Computed values

anatase TiO2 (space group I41/amd), F on O's site next to Mg on Ti's site, charge 0, spin 1/2, about C2v symmetry, nucleus: Ti with 6 O at 1.84 to 2.07 Å, 2.07 Å from the atom with the most spin, mean of 2 alike by r2SCAN on HSE06 geometries (remark: this charge is never the stable one; in a test radical the isotropic part was over 25% off the all-electron value) → isotropic ⁴⁷Ti hyperfine coupling a 4.97 MHz, axial ⁴⁷Ti hyperfine coupling b (A∥ = a + 2b) -0.23 MHz